DFT results

With r2SCAN, we obtain for CdCsP (P4/nmm) a lowest q = 0 optical phonon frequency ν<sub>opt</sub> (minus sign if imaginary) of 57.86 1/cm, a lattice thermal conductivity at 300 K, averaged over x, y and z of 2.139 W/m-K, a basal-plane (⊥ c) lattice thermal conductivity at T = 300 K of 2.752 W/m-K, a κ<sub>L</sub>,c(300 K) of 0.915 W/m-K and a Tr(κ<sub>L</sub>)/3 at 300 K with zero isotopic mass variance of 2.160 W/m-K.
Calculations on Mg3Nb2O8 (C2/m) with r2SCAN yield a lowest q = 0 optical phonon frequency ν<sub>opt</sub> (minus sign if imaginary) of 124.6 1/cm, an average ε<sub>∞</sub> of 3.457 and an isotropically averaged refractive index n(λ → ∞) of 1.859.
Calculations on ZnZrTi<sub>2</sub> (P4mm) with PBEsol yield a lowest q = 0 optical phonon frequency ν<sub>opt</sub> (minus sign if imaginary) of 134.0 1/cm, a basal-plane ρ<sub>e</sub>-ph at 300 K of 45.81 μΩ-cm, a phonon-limited resistivity along the c axis at 300 K of 80.91 μΩ-cm, an electron-phonon coupling constant λ of 0.708 and an electronic mean free path at T = 300 K of 2.439 nm.
Calculations on HfSiO4 (I41/amd) (+1% biaxial strain in the (110) plane) with r2SCAN yield a lowest q = 0 optical phonon frequency ν<sub>opt</sub> (minus sign if imaginary) of 147.5 1/cm.
With PET-OMat-S (machine-learned potential), we obtain for Ag<sub>5</sub>ScSr (I-4m2) a lowest q = 0 optical phonon frequency ν<sub>opt</sub> (minus sign if imaginary) of 45.85 1/cm.
Calculations on Ga<sub>3</sub>InCd<sub>2</sub>O<sub>8</sub> (R-3m) with PET-OMAD-S (machine-learned potential) yield a lowest q = 0 optical phonon frequency ν<sub>opt</sub> (minus sign if imaginary) of 106.7 1/cm, a lattice thermal conductivity at 300 K, averaged over x, y and z of 10.67 W/m-K, a basal-plane (⊥ c) lattice thermal conductivity at T = 300 K of 8.831 W/m-K, a κ<sub>L</sub>,c(300 K) of 14.35 W/m-K and a Tr(κ<sub>L</sub>)/3 at 300 K with zero isotopic mass variance of 10.80 W/m-K.
With r2SCAN, we obtain for Al3N2As (P3m1) a lowest q = 0 optical phonon frequency ν<sub>opt</sub> (minus sign if imaginary) of 99.33 1/cm.
With r2SCAN, we obtain for Mg<sub>2</sub>Hg<sub>2</sub>STe<sub>2</sub>Se (Amm2) a lowest q = 0 optical phonon frequency ν<sub>opt</sub> (minus sign if imaginary) of 21.16 1/cm.
With rev-vdW-DF2, we obtain for Zr2Ge (I4/mcm) a lowest q = 0 optical phonon frequency ν<sub>opt</sub> (minus sign if imaginary) of 123.2 1/cm.
With PBEsol, we obtain for Al<sub>3</sub>CuNiAuY<sub>3</sub> (P-6) a lowest q = 0 optical phonon frequency ν<sub>opt</sub> (minus sign if imaginary) of 95.07 1/cm, a basal-plane ρ<sub>e</sub>-ph at 300 K of 47.33 μΩ-cm, a phonon-limited resistivity along the c axis at 300 K of 28.37 μΩ-cm, an electron-phonon coupling constant λ of 0.410 and an electronic mean free path at T = 300 K of 4.353 nm.
With PET-OMat-S (machine-learned potential), we obtain for In<sub>2</sub>Fe<sub>2</sub>LaB (P4/mmm) a lowest q = 0 optical phonon frequency ν<sub>opt</sub> (minus sign if imaginary) of 93.46 1/cm.
Calculations on Ti6Al3CN2 (C2/m) with HSE06 yield a lowest q = 0 optical phonon frequency ν<sub>opt</sub> (minus sign if imaginary) of 192.1 1/cm.